Calculations on AlBP<sub>2</sub> [#115] ([110] axis strained uniaxially by -1.5%) with PBEsol+D3(BJ) yield a strain energy E<sub>s</sub> of 1.327 meV per atom and a uniaxial normal stress (compression negative) of -1.782 GPa.
Calculations on fluorite-type NiSi<sub>2</sub> ((001) plane strained biaxially by -1%) with GFN1-xTB (tight binding) yield a strain energy E<sub>s</sub> of -0.806 meV per atom and an avg. in-plane stress (+ = tension) of 0.612 GPa.
Calculations on Mg<sub>2</sub>O<sub>3</sub>Zn [#129] (under uniaxial strain of +3% in the [100] direction, other dimensions fixed) with PBEsol yield a strain energy E<sub>s</sub> of 7.657 meV per atom and a uniaxial normal stress (compression negative) of 8.729 GPa.
With SevenNet-0 (machine-learned potential), we obtain for AlCaGaS<sub>2</sub>Se<sub>2</sub> [#4] ((010) plane strained biaxially by -0.8%) a strain energy E<sub>s</sub> of 0.956 meV per atom and an avg. in-plane stress (+ = tension) of -0.766 GPa.
With MACE-MPA-0 (machine-learned potential), we obtain for normal spinel Al<sub>2</sub>MgO<sub>4</sub> (under uniaxial strain of +2% in the [110] direction, other dimensions fixed) a strain energy E<sub>s</sub> of 4.013 meV per atom and a uniaxial normal stress (compression negative) of 6.497 GPa.
With r2SCAN+rVV10, we obtain for SrRu2O6 [P-31m] (+1.6% biaxial strain in the (10-10) plane) a strain energy E<sub>s</sub> of 2.478 meV per atom and an avg. in-plane stress (+ = tension) of 1.934 GPa.
Calculations on As<sub>2</sub>BaCdSr [#36] ((001) plane strained biaxially by -3%) with PET-OMat-S (machine-learned potential) yield a strain energy E<sub>s</sub> of 13.99 meV per atom and an avg. in-plane stress (+ = tension) of -2.447 GPa.
Calculations on LuO<sub>3</sub>Y [#62] ((001) plane strained biaxially by +3%) with PBEsol yield a strain energy E<sub>s</sub> of 19.82 meV per atom and an avg. in-plane stress (+ = tension) of 7.670 GPa.